Simulation summary

formula & symmetry & functional & result \\
\hline
Zr$_{2}$Cr$_{4}$Zn$_{3}$C$_{3}$ & C2/c, no. 15 & r²SCAN & bulk resistivity times mean free path along the axis where the product is largest 48.4 ×10⁻¹⁶ Ω m² \\
Ti$_{2}$CuGa & P4/mmm, no. 123 & r²SCAN & bulk resistivity times mean free path along the axis where the product is largest 22.4 ×10⁻¹⁶ Ω m² \\
HfTiCu2Ge4 & P4mm & r²SCAN & bulk resistivity times mean free path along the axis where the product is largest 19.5 ×10⁻¹⁶ Ω m² \\
Y$_{4}$BiAsTe$_{2}$ & P2/m, no. 10 & r2SCAN+rVV10 & bulk resistivity times mean free path along the axis where the product is largest 28.1 ×10⁻¹⁶ Ω m² \\
ZrCoAl$_{5}$ & P4/mmm, no. 123 & r²SCAN & bulk resistivity times mean free path along the axis where the product is largest 24.9 ×10⁻¹⁶ Ω m² \\
HoZnSn$_{2}$ & P4/nmm, no. 129 & r²SCAN & bulk resistivity times mean free path along the axis where the product is largest 23.0 ×10⁻¹⁶ Ω m² \\
SrZn$_{3}$ & Pmmn, no. 59 & r²SCAN & bulk resistivity times mean free path along the axis where the product is largest 42.0 ×10⁻¹⁶ Ω m² \\
Hf$_{3}$SiN & Cmcm, no. 63 & r²SCAN & bulk resistivity times mean free path along the axis where the product is largest 33.0 ×10⁻¹⁶ Ω m² \\
MgAu$_{3}$Ga & Pmmn, no. 59 & r²SCAN & bulk resistivity times mean free path along the axis where the product is largest 13.6 ×10⁻¹⁶ Ω m² \\
V$_{6}$FeCo & I4/mmm, no. 139 & r²SCAN & bulk resistivity times mean free path along the axis where the product is largest 20.8 ×10⁻¹⁶ Ω m² \\
Ba$_{4}$CdIn & P4/mmm, no. 123 & r²SCAN & bulk resistivity times mean free path along the axis where the product is largest 123 ×10⁻¹⁶ Ω m²; charge-current spin polarization P$_{j}$ -10 % \\
Au$_{6}$Zn$_{7}$ & R-3m, no. 166 & r²SCAN & bulk resistivity times mean free path along the axis where the product is largest 16.4 ×10⁻¹⁶ Ω m² \\
BaLaMg6 & Amm2 & r²SCAN & bulk resistivity times mean free path along the axis where the product is largest 28.9 ×10⁻¹⁶ Ω m² \\
Y$_{2}$AuSn & Amm2, no. 38 & r²SCAN & bulk resistivity times mean free path along the axis where the product is largest 54.3 ×10⁻¹⁶ Ω m² \\
LaNiBi2 & P4/nmm & r2SCAN+rVV10 & bulk resistivity times mean free path along the axis where the product is largest 44.9 ×10⁻¹⁶ Ω m² \\